Within DFT-PBEsol, Ti2In2N (space group R-3m) is found to have a min. optical phonon freq. at Γ (imag. as negative) of 55.27 cm⁻¹, an ab-plane electron-phonon resistivity at 300 K of 22.20 micro-ohm cm, a ρph(300 K) along c of 69.75 micro-ohm cm, a dimensionless electron–phonon coupling λel-ph of 0.443 and an electron mean free path λ (300 K) of 8.065 nm.

L12 CrPt3 (+1.5% (001) biaxial strain, out-of-plane dimension fixed) was studied in PBEsol+DMFT, where its largest lasting magnetic moment of any d shell in the paramagnetic regime equals 3.680 μB and its maximum instantaneous local moment of a d shell equals 3.891 μB.

Within PET-OMAD-S (machine-learned potential), Ag2CdSnSe2Te2 (space group Fmm2) is found to have a formation enthalpy of -0.20 eV per atom.

YZnNiGe2 (space group I-4m2) was studied in PET-OMat-S (machine-learned potential), where its min. optical phonon freq. at Γ (imag. as negative) equals 57.16 cm⁻¹.

Within DFT-HSE06, HgZn2S3 (space group Cm) is found to have a calculated VBM–CBM gap of 1.75 eV.

Within DFT-HSE06, Ba2ZnAsP (space group Ima2) is found to have a calculated VBM–CBM gap of 1.24 eV.

Lu2NiZnSi2 (space group Pmm2) was studied in DFT-PBEsol (remark: doubtful: it relaxed to a cell whose proportions differ from the given one's by over 8%), where its min. optical phonon freq. at Γ (imag. as negative) equals 88.21 cm⁻¹.

Within SevenNet-0 (machine-learned potential), NaInSeTe (space group I2_12_12_1) (remark: doubtful: it relaxed to a cell whose proportions differ from the given one's by over 8%) is found to have a formation enthalpy of -0.72 eV per atom.

VPtS2Se2 (space group P3m1) was studied in rVV10, where its min. optical phonon freq. at Γ (imag. as negative) equals 33.35 cm⁻¹.

Within DFT-r2SCAN, Na2TiTeO6 (space group R3) is found to have an average volume per atom of 12.4 A^3/atom.

Ba2Cu (space group P-3m1) was studied in DFT-HSE06, where its calculated VBM–CBM gap equals 0.00 eV.

Within r2SCAN+D3(BJ), NbOFBr2 (space group C2) is found to have a ρ_calc of 4.106 g/cc, an average distance from each atom to its closest neighbor of 2.108 Å, a lattice constant a of 12.53 Å, a unit-cell parameter b of 3.904 Å, a cell length c of 10.54 Å and a β (conventional cell) of 115.5 degrees.

Within DFT-PBEsol, BeZnS2 (space group Pmn2_1) is found to have a formation enthalpy of -0.94 eV per atom.

LiRu2B2 (space group P4/mbm) was studied in AM05, where its average DOS within approximately ±0.2 eV of the Fermi level equals 0.426 states/eV per atom.

HfSi2C3 (space group P3m1) was studied in rev-vdW-DF2, where its average volume per atom equals 12.1 A^3/atom.

Within MACE-MPA-0 (machine-learned potential), ScTaO4 (space group Cmmm) is found to have a bulk elastic modulus of 187 GPa.

Au5Ag (space group Cmmm) (ε_[010] = +1%, uniaxial) was studied in EAM (force field), where its average volume per atom equals 16.9 A^3/atom.

Within DFT-r2SCAN, ordered Zn0.5Cd0.5Te (space group Pmn2_1) is found to have an εs of 10.8.

WRuAg2 (space group Amm2) was studied in rev-vdW-DF2, where its average DOS within approximately ±0.2 eV of the Fermi level equals 0.699 states/eV per atom.

Ti2RhZn (space group Fm-3m) was studied in DFT-PBEsol, where its bulk elastic modulus equals 164 GPa.

BeCdSeTe (space group Pmm2) (under biaxial strain of +0.5% in the (100) plane) was studied in optPBE-vdW, where its min. optical phonon freq. at Γ (imag. as negative) equals 63.56 cm⁻¹.

Ba3Hf3Sb2P4 (space group P-1) was studied in optPBE-vdW, where its average DOS within approximately ±0.4 eV of the Fermi level equals 0.268 states/eV per atom and its energy of mixing ΔE_mix (reference states: BaHfP2 and BaHfSb2, both in space group R-3m) equals 33.80 meV per atom.

Cs2Cd2SSe2 (space group C2/m) (under biaxial strain of -1% in the (100) plane) was studied in RS-DDH, where its calculated direct band gap equals 2.887 eV.

Within PET-OMat-S (machine-learned potential), TaTi2SiC4 (space group P3m1) (remark: without LO-TO splitting) is found to have an ω_max(Γ) of 765 cm⁻¹.